First-principles data

formula & symmetry & functional & result \\
\hline
AuSi & C2/m, no. 12 & r2SCAN & DOS at EF with SOC 0.08 per eV per atom \\
Zr2Pt9Ge & P4/mmm, no. 123 & r2SCAN & DOS at EF with SOC 0.21 per eV per atom \\
Y2MgCBi & P4/mmm, no. 123 & r2SCAN & DOS at EF with SOC 0.34 per eV per atom \\
Ca2ZnPb & Fm-3m, no. 225 & r2SCAN & DOS at EF with SOC 0.12 per eV per atom \\
Sr2PdAu & P21/m & r2SCAN & DOS at EF with SOC 0.41 per eV per atom \\
RbPdThS3 & P21/m, no. 11 & r²SCAN+rVV10 & DOS at EF with SOC 0.13 per eV per atom \\
RaCuAmS3 & Cmcm, no. 63 & r2SCAN & DOS at EF with SOC 0.57 per eV per atom \\
Mg3AuZn & Imma, no. 74 & r2SCAN & DOS at EF with SOC 0.35 per eV per atom \\
Rh5Pt7 & C2/m, no. 12 & r2SCAN & DOS at EF with SOC 1.51 per eV per atom; atomization energy per atom with SOC 5.22 eV per atom \\
MgPt3Si & Cm, no. 8 & r2SCAN & DOS at EF with SOC 0.27 per eV per atom; atomization energy per atom with SOC 5.06 eV per atom \\
Mg5ZnSn & P4/mmm & r2SCAN & DOS at EF with SOC 0.33 per eV per atom \\
HfZrTiNi4As4 & Pm, no. 6 & r2SCAN & DOS at EF with SOC 0.23 per eV per atom \\
TaNb & Cmmm, no. 65 & r2SCAN & DOS at EF with SOC 1.37 per eV per atom; atomization energy per atom with SOC 6.93 eV per atom \\
SrAu6Sn2 & P4/mmm & r2SCAN & DOS at EF with SOC 0.27 per eV per atom \\
SrYPt2P2 & P-3m1, no. 164 & r2SCAN & DOS at EF with SOC 0.19 per eV per atom \\
HgPd4F12 & I4/mmm, no. 139 & r2SCAN & DOS at EF with SOC 0.09 per eV per atom \\